DFT results

TiTaCo2Al4 (Pmm2) (-0.75% biaxial strain in the (010) plane) was studied in r²SCAN, where its density of states N(E) averaged over approximately E<sub>F</sub> ± 0.2 eV equals 0.328 states/eV per atom, its strain energy equals 1.703 meV atom⁻¹ and its direction-averaged in-plane stress σ<sub>ip</sub> (positive for tension) equals -2.505 GPa. Pt2NiAl3 (P-4m2) (at 16 GPa) was studied in HSE06, where its density of states N(E) averaged over approximately E<sub>F</sub> ± 0.2 eV equals 0.334 states/eV per atom. Within LDA, intermetallic Ru<sub>3</sub>Mo<sub>3</sub>Ni<sub>2</sub> (P4mm, No. 99) (on the lattice of W3Mo3Ni2) is found to have a density of states N(E) averaged over approximately E<sub>F</sub> ± 0.2 eV of 0.790 states/eV per atom. Within r²SCAN, La<sub>2</sub>Pt<sub>2</sub>CuAuZn<sub>4</sub> (P-4m2, No. 115) (+2.25% uniaxial strain along [110]) is found to have a density of states N(E) averaged over approximately E<sub>F</sub> ± 0.2 eV of 0.533 states/eV per atom, a strain energy of 0.086 meV atom⁻¹ and a σ (uniaxial, tension positive) of 0.363 GPa. Ga<sub>4</sub>PAsSb<sub>2</sub> (Cm, No. 8) (+4.5% shear strain between [001] and [010]) was studied in PBEsol (remark: doubtful: the k-mesh, or the interpolation on it, may be too coarse), where its density of states N(E) averaged over approximately E<sub>F</sub> ± 0.2 eV equals 0.035 states/eV per atom. Within LDA, Mg5Zr3 (I4/mmm) (-4.5% biaxial strain in the (001) plane) is found to have a density of states N(E) averaged over approximately E<sub>F</sub> ± 0.2 eV of 0.869 states/eV per atom. In experiments on Co (phase not stated), the ordered moment is 1.71 μB (for Co, spin moment, 3d plus 4s, neutron diffraction). dhcp Co (P63/mmc) was studied in r²SCAN, where its density of states N(E) averaged over approximately E<sub>F</sub> ± 0.2 eV equals 0.663 states/eV per atom, its mean Fermi velocity ⟨v<sub>F</sub>⟩ equals 4.183 10⁵ m/s, its spin polarization near the Fermi level equals -63.22 % and its maximum atom-resolved spin moment equals 1.944 Bohr magnetons. Within PBEsol+SOC, the lutetium iron oxide Lu<sub>2</sub>FeO<sub>4</sub> (I4/mmm, No. 139) (on the lattice of La2FeO4) is found to have a density of states N(E) averaged over approximately E<sub>F</sub> ± 0.2 eV of 0.313 states/eV per atom, a maximum atom-resolved spin moment of 2.763 Bohr magnetons and a maximum on-site orbital magnetic moment (absolute value) of 0.042 Bohr magnetons.